* MnUO$_{4}$ in Imma, neutral vacancy on the U sublattice, 24-atom cell: PBEsol+SOC (remark: doubtful: the moment doesn't fit the electron count, so bands are partly filled on this k-mesh) net spin magnetisation per cell 13.17 Bohr magnetons, maximum atom-resolved spin moment 3.091 Bohr magnetons, maximum absolute site-resolved orbital moment m$_{orb}$ 0.218 Bohr magnetons
* double perovskite La$_{2}$MgGeO$_{6}$, neutral vacancy on the La sublattice, 30-atom cell: WC net spin magnetisation per cell 3 Bohr magnetons, maximum atom-resolved spin moment 0.593 Bohr magnetons
* SnAl$_{2}$CdO$_{6}$ in R3, substitutional Tl on the Cd site, 1 in 7: AM05 (remark: doubtful: the moment doesn't fit the electron count, so bands are partly filled on this k-mesh) net spin magnetisation per cell 0.749 Bohr magnetons, maximum atom-resolved spin moment 0.253 Bohr magnetons
* LiBaBO3 in P21/c, Mn substituting for Li, 1 in 4: r²SCAN net spin magnetisation per cell 4 Bohr magnetons, maximum atom-resolved spin moment 3.785 Bohr magnetons
* V$_{2}$SrO$_{5}$ in Pmmn, substitutional Fe on the vanadium site, 1 in 8: vdW-DF2 (remark: doubtful: the moment doesn't fit the electron count, so bands are partly filled on this k-mesh) net spin magnetisation per cell 3.321 Bohr magnetons, maximum atom-resolved spin moment 3.609 Bohr magnetons
* strontium hafnium oxide in Cmcm, substitutional Ru on the Sr site (4-fold site), 1 in 8: r²SCAN net spin magnetisation per cell 4 Bohr magnetons, maximum atom-resolved spin moment 2.810 Bohr magnetons
* Co$_{2}$IrW in Ama2: GGA-PBEsol net spin magnetisation per cell 5.646 Bohr magnetons, maximum atom-resolved spin moment 0.541 Bohr magnetons
* (pentafluorophenyl)silver(I) in Cmcm, substitutional B on the C site (site 1 of 4), 4.17% B: r2SCAN+D3(BJ) net spin magnetisation per cell 1 Bohr magnetons, maximum atom-resolved spin moment 0.135 Bohr magnetons
* AgKCl$_{3}$ in C2/c, substitutional Sr on the K site, 1 in 6: r2SCAN+rVV10 (remark: doubtful) net spin magnetisation per cell 0.135 Bohr magnetons, maximum atom-resolved spin moment 0.121 Bohr magnetons
* CoSb2O6 in P-31m, neutral Sb vacancy, 27-atom cell: PBEsol+SOC (remark: not the ground state; doubtful: the moment doesn't fit the electron count, so bands are partly filled on this k-mesh) net spin magnetisation per cell 10.43 Bohr magnetons, maximum atom-resolved spin moment 2.330 Bohr magnetons, maximum absolute site-resolved orbital moment m$_{orb}$ 0.103 Bohr magnetons
* K2MgGeS4 in C2, In substituting for Ge, 1 in 4: GGA-PBEsol (remark: doubtful: the moment doesn't fit the electron count, so bands are partly filled on this k-mesh) net spin magnetisation per cell 0.763 Bohr magnetons, maximum atom-resolved spin moment 0.090 Bohr magnetons
* ordered Mg$_{0.5}$Zn$_{0.5}$O in P-42$_{1}$m, neutral vacancy on the Zn sublattice (site 1 of 2), 32-atom cell: LDA net spin magnetisation per cell 2 Bohr magnetons, maximum atom-resolved spin moment 0.502 Bohr magnetons
* Cu$_{2}$Sr$_{5}$O$_{8}$ in I4/mmm, neutral vacancy on the Sr sublattice (site 1 of 2), 45-atom cell: GGA-PBEsol (remark: doubtful: the moment doesn't fit the electron count, so bands are partly filled on this k-mesh) net spin magnetisation per cell 1.724 Bohr magnetons, maximum atom-resolved spin moment 0.080 Bohr magnetons
* silicon(IV) oxide in P6$_{3}$22, substitutional Cr on the Si site, 1 in 12: MVS net spin magnetisation per cell 1.994 Bohr magnetons, maximum atom-resolved spin moment 1.832 Bohr magnetons
* Y$_{3}$SbO$_{7}$ in Cmcm, substitutional Hf on the Y site (8-fold site), 1 in 12: GGA-PBEsol (remark: doubtful: two programs disagree under PBEsol) net spin magnetisation per cell 0.926 Bohr magnetons
* thortveitite-type lutetium disilicate, substitutional Mn on the Lu site, 1 in 6: GGA-PBEsol net spin magnetisation per cell 4 Bohr magnetons, maximum atom-resolved spin moment 3.413 Bohr magnetons
* In3Ga3Al2P8 in Pm, Si substituting for Ga (site 1 of 3), 1 in 6: PBEsol+D3(BJ) (remark: doubtful) net spin magnetisation per cell 0.342 Bohr magnetons, maximum atom-resolved spin moment 0.030 Bohr magnetons
* WMo3Se3Te5 in P3m1, Br substituting for Se (site 2 of 3), 1 in 9: LAK net spin magnetisation per cell 1 Bohr magnetons, maximum atom-resolved spin moment 0.265 Bohr magnetons
* ScY$_{3}$O$_{6}$ in R-3, substitutional Ta on the Sc site (site 2 of 2), 1 in 4: mTASK net spin magnetisation per cell 2 Bohr magnetons, maximum atom-resolved spin moment 1.467 Bohr magnetons
* RuLi$_{3}$O$_{4}$ in P2/c, neutral vacancy on the O sublattice (next to 4 Li and 2 Ru), 32-atom cell: r²SCAN net spin magnetisation per cell 0.000 Bohr magnetons, maximum atom-resolved spin moment 1.675 Bohr magnetons
* Föppl-structure dilithium peroxide, substitutional Cr on the Li site (site 1 of 2), 1 in 36: LDA+U net spin magnetisation per cell 2.998 Bohr magnetons, maximum atom-resolved spin moment 2.499 Bohr magnetons
* BiInTe in Pnma, substitutional Sb on the Te site, 12.5% Sb: TASK (remark: doubtful) net spin magnetisation per cell 0.333 Bohr magnetons, maximum atom-resolved spin moment 0.057 Bohr magnetons
* Ruddlesden-Popper Ba2ZrO4 in I4/mmm, Au substituting for Zr, 1 in 5: mTASK net spin magnetisation per cell 1 Bohr magnetons, maximum atom-resolved spin moment 0.412 Bohr magnetons
* high-pressure clinoenstatite (MgSiO3) in C2/c, Cr substituting for Si, 1 in 8: GGA-PBEsol net spin magnetisation per cell 2 Bohr magnetons
* ordered PbSe$_{0.25}$Te$_{0.75}$ in Cmmm, neutral Pb on the Te site (site 2 of 2), 32-atom cell: GGA-PBEsol (remark: doubtful: the moment doesn't fit the electron count, so bands are partly filled on this k-mesh) net spin magnetisation per cell 0.625 Bohr magnetons, maximum atom-resolved spin moment 0.131 Bohr magnetons
* ordered Cd$_{1.5}$Zn$_{0.5}$SnO$_{4}$ in Pm, neutral vacancy on the Sn sublattice (site 1 of 2), 28-atom cell: r2SCAN+D3(BJ) net spin magnetisation per cell 4 Bohr magnetons, maximum atom-resolved spin moment 0.790 Bohr magnetons
* wurtzite InN in P63mc, Mn substituting for In, 12.5% Mn: LDA net spin magnetisation per cell 3.909 Bohr magnetons, maximum atom-resolved spin moment 3.369 Bohr magnetons
* FeHgC$_{4}$N$_{4}$S$_{4}$ in I-4, substitutional B on the C site, 25% B: r2SCAN+rVV10 net spin magnetisation per cell 5 Bohr magnetons, maximum atom-resolved spin moment 3.638 Bohr magnetons
* GaScO$_{3}$ in C2/c, substitutional H on the O site (next to 1 Ga and 2 Sc), 1 in 24: GGA-PBEsol (remark: doubtful: the cell isn't fully relaxed) net spin magnetisation per cell 1 Bohr magnetons, maximum atom-resolved spin moment 0.117 Bohr magnetons
* TaVO$_{4}$ in C2/m, neutral vacancy on the Ta sublattice, 36-atom cell: LDA+U net spin magnetisation per cell 7 Bohr magnetons, maximum atom-resolved spin moment 1.698 Bohr magnetons
* ordered KTa$_{0.75}$Nb$_{0.25}$O$_{3}$ in Im-3m, neutral vacancy on the O sublattice (next to 2 Ta), 40-atom cell: GGA-PBEsol (remark: doubtful: the moment doesn't fit the electron count, so bands are partly filled on this k-mesh) net spin magnetisation per cell 1.078 Bohr magnetons, maximum atom-resolved spin moment 0.071 Bohr magnetons
* ZnCaRb$_{2}$F$_{6}$ in Fm-3m, substitutional O on the F site, 1 in 24: GGA-PBEsol net spin magnetisation per cell 1 Bohr magnetons, maximum atom-resolved spin moment 0.776 Bohr magnetons